Within r²SCAN+rVV10, K2TeAt4 (I4/mmm, #139) is found to have an EFG Vzz (K) of 0.133 ×10²¹ V/m², a quadrupole asymmetry parameter for potassium of 0.00, an abs(CQ) for K of 0.194 MHz, a highest K NQR frequency of 0.097 MHz, an EFG Vzz (Te) of -127 ×10²¹ V/m² and a quadrupole asymmetry parameter for tellurium of 0.00.